First-principles data

PBEsol on r²SCAN geometries predicts that one impact of a neutral 25 eV Ar atom on F/Si(100) at a coverage of 8.5 atoms/nm² (starting from the clean p(2×2) buckled-dimer surface) (normal incidence at 0 K, aimed 0.1 Å off the highest Si, the path missing an F 1.4 Å above the top by 0.78 Å and a top-level Si by 0.10 Å, when the force on the projectile is largest) (remark: not checked against measurements; one trajectory, not a mean) has a potential energy relative to the slab at rest and the projectile at infinity of 7.11 eV. r2SCAN predicts that one impact of a neutral 25 eV Br atom on restructured variant of non-crystalline Si$_3$N$_4$ carrying both NH and F (normal-incidence trajectory, lateral offset 1.77 Å from H (0.7 Å above top) and 1.30 Å from N (at top), T = 0 K, evaluated when the force on the projectile is greatest) (remark: not checked against measurements; one trajectory, not a mean; a learned potential made the glass) has a potential energy relative to the slab at rest and the projectile at infinity of 9.65 eV. PBEsol on r²SCAN geometries predicts that one impact of a neutral 35 eV Ar atom on clean Si$_{0.5}$Ge$_{0.5}$(100) with the p(2×2) buckled-dimer reconstruction (incident along the surface normal, impact point 0.1 Å from the centre of the widest gap among the topmost atoms, path 0.51 Å from Ge at 2.9 Å below the top and 1.52 Å from Ge at 4.3 Å below the top, substrate at 0 K, snapshot at maximum force on the projectile) (remark: not checked against measurements; one trajectory, not a mean) has a potential energy relative to the slab at rest and the projectile at infinity of 19.81 eV. RPBE on r²SCAN geometries predicts that one impact of a neutral 50 eV Ar atom on bare MgO(100) (incident along the normal, aimed at a point 0.1 Å from the middle of the widest gap between the top atoms, on a line that passes 1.40 Å from O at the top and 1.45 Å from Mg at the top, slab at 0 K, at the moment of the greatest force on the projectile) (remark: not checked against measurements; one trajectory, not a mean) has a potential energy relative to the slab at rest and the projectile at infinity of 19.64 eV. r²SCAN+rVV10 on r²SCAN geometries predicts that one impact of a neutral 75 eV Ar atom on clean W(110) surface (normal incidence, aimed 0.1 Å from the topmost W atom, impact parameters 0.10 Å to top-layer W and 1.48 Å to W lying 2.1 Å below the top, slab temperature 0 K, at maximum force on the projectile) (remark: not checked against measurements; one trajectory, not a mean) has a potential energy relative to the slab at rest and the projectile at infinity of 62.67 eV. PBEsol on r²SCAN geometries gives one impact of a neutral 25 eV Ar atom on α-quartz SiO2(0001) with 9.7 geminal silanols per nm², after 9.7 exchanges per nm² of OH for F (incident along the normal, on a line that passes 1.19 Å from F 1.3 Å above the top and 1.39 Å from Si at the top, slab at 0 K, at the moment of the greatest force on the projectile) (remark: not checked against measurements; one trajectory, not a mean) a potential energy relative to the slab at rest and the projectile at infinity of 4.85 eV. RPBE on r²SCAN geometries gives one impact of a neutral 50 eV Ar atom on bare Ru(0001) (incident along the normal, aimed at a point 0.1 Å from the middle of the widest gap between the top atoms, on a line that passes 1.46 Å from Ru at the top and 1.58 Å from Ru at the top, slab at 0 K, at the moment of the greatest force on the projectile) (remark: not checked against measurements; one trajectory, not a mean) a potential energy relative to the slab at rest and the projectile at infinity of 26.75 eV.